DFT results

cupric sulfide (space group No. 63), (001) face, 5.3 Å slab
functional: LDA
workfunction: 5.76 eV

SnSi4C5 (space group I-4m2)
functional: r2SCAN
cell length a: 3.169 Å
unit-cell parameter c: 22.58 Å

Hf3C2N (space group I4/mmm)
functional: MACE-MPA-0 (machine-learned potential)
remark: without LO-TO splitting
highest optical phonon frequency at Γ: 606 cm^-1

gallium monophosphide
functional: GW (G0W0@PBE)
computed electronic band gap: 2.08 eV
measured: band gap 2.27 eV

ordered Sn0.625Ge0.375 (space group No. 215), Al(Ge), 1 in every 12 substituted
functional: PBEsol
remark: doubtful
energy of substitution: 0.14 eV

InGaSe3 (space group R3m), sheet, 1 layer
functional: HSE06
computed Eg^dir: 1.210 eV

ZnSiN2 (space group R3m), (11-20) surface, 6.1 Å film
functional: PBE+D3(BJ)
E_vac − E_VBM: 5.58 eV

Au3Ag2Cu7 (space group No. 115)
functional: WC
remark: doubtful
density of states N(E) averaged over approximately EF ± 0.4 eV: 0.248 states/eV per atom